Simulation summary

Within HSE03, In2AlAs3 [I-4m2, tetragonal] is found to have a calculated widest gap near the Fermi level of 0.756 eV and a calculated gap between filled and empty levels of 0.756 eV.

Si-I was studied in CHGNet 0.3.0 (machine-learned potential), where its highest zone-centre vibration of the computed cell equals 398.3 cm⁻¹.

A neutral vacant selenium site (Va_Se) (site 3 of 4) in TaW3Se8 [Pmm2, orthorhombic] (24-atom supercell, referenced to the pure elements) was studied in PET-OMAD-S (machine-learned potential) (remark: doubtful: it includes the strain energy of another functional's geometry), where its defect formation energy equals 3.33 eV.

Selenium-site iodine (I_Se) (next to 3 Ga) in TlGaSSe [P3m1, trigonal] (1 out of 8) was studied in DFT-LDA (remark: doubtful: it includes the strain energy of another functional's geometry), where its substitution energy equals 0.67 eV.

Within r2SCAN meta-GGA, Zr3CN2 [Immm, orthorhombic] is found to have a density of states within about 0.4 eV of the Fermi level of 0.271 states/eV per atom.

A sheet of HfSTe (under +2% of biaxial strain in its plane) was studied in HSEsol, where its calculated widest gap near the Fermi level equals 0.659 eV and its calculated gap between filled and empty levels equals 0.659 eV.

The (100) face of RhNiAs [P4/nmm, tetragonal] (t_film = 3.6 Å) was studied in DFT (PBE), where its calculated band gap equals 0.00 eV.

Within BLYP, In2Sc5N7 [C2/m] is found to have a mean electron mass of 0.50 m_e.

Neutral selenium on the germanium site (Se_Ge) in a sheet of GeBiSbSe4 (28-atom host supercell) was studied in rev-vdW-DF2 (remark: doubtful), where its electron affinity equals 4.85 eV.

Within DFT (PBE), aluminum-site cadmium (Cd_Al) in S-phase MgCuAl2 (1 out of 16) is found to have a density of states within about 0.4 eV of the Fermi level of 0.274 states/eV per atom.

A sheet of α-MoO3 [Pnma] (2 layers) was studied in r2SCAN+rVV10, where its ionization energy equals 8.86 eV. In experiments on MoO3 (Pnma), the ionisation energy is 9.5 eV.

The (110) face of LaMgSi [I41md, tetragonal] (t_film = 4.6 Å) was studied in DFT-LDA, where its mean distance to the nearest neighbour equals 2.697 Å, its distance between the film's outermost nuclei equals 2.859 Å and its shortest distance between two atoms equals 2.565 Å.

CoPt2Cu [Pmmm, orthorhombic] was studied in SevenNet-l3i5 (machine-learned potential), where its volume equals 13.5 Å³/atom.

BiSbS3 [C2/m] was studied in GW (G0W0 from PBEsol), where its calculated band gap equals 1.43 eV.

Within DFT (PBEsol), W2GeSi3 [Amm2, orthorhombic] (remark: doubtful) is found to have a density of states within about 0.2 eV of the Fermi level of 0.115 states/eV per atom.

Within DFT-LDA, a neutral vacant magnesium site (Va_Mg) in rocksalt MgO (54-atom host supercell) is found to have a net spin moment of the cell of 1.952 μB and a largest spin moment on one atom of 0.159 μB.

Within WC, YAuPb [F-43m] is found to have a density of states within about 0.2 eV of the Fermi level of 0.080 states/eV per atom.

The (100) surface of TaNbN [P4/nmm] (7.9 Å film) was studied in PET-MAD-S 1.6 (machine-learned potential), where its surface energy equals 2.86 J/m2.

Within HSE06@PBE, the (10-10) face of 4H-ZnSe [P63mc, hexagonal] (t_film = 3.5 Å) is found to have a calculated band gap of 3.17 eV. Measurements on bulk ZnSe (F-43m) find a band gap of 2.69 eV.

Within DFT (PBE), magnesium-site gold (Au_Mg) (site 1 of 2) in MgZn2O3 [P3m1, trigonal] (1 out of 6) is found to have a lattice constant a of 3.293 Å, a lattice constant c of 15.97 Å, a mean distance from the doped site to its 4 nearest neighbours of 2.262 Å and a change in volume per atom of 1.782 %.

K2Mg2SbAs [Imma] was studied in DFT (PBEsol) (remark: doubtful), where its static permittivity equals 12.9.

Within r2SCAN meta-GGA, Ga4AlP5 [Imm2, orthorhombic] is found to have a lattice constant a of 3.860 Å, a lattice constant b of 19.30 Å and a lattice constant c of 5.456 Å.

Within r2SCAN meta-GGA, nitrogen-site carbon (C_N) (next to 6 Zr) in HfZr5N6 [C2/m, monoclinic] (x_C = 8.33%) is found to have a lattice constant a of 16.85 Å, a lattice constant b of 3.242 Å, a lattice constant c of 5.623 Å, a mean distance from the doped site to its 6 nearest neighbours of 2.275 Å and a change in volume per atom of 0.739 %.

Within r2SCAN+D3(BJ)-ATM, Rb2HfI2Cl4 [I4/mmm, tetragonal] (remark: doubtful: it includes the strain energy of another functional's geometry) is found to have an energy of formation of -2.09 eV/atom.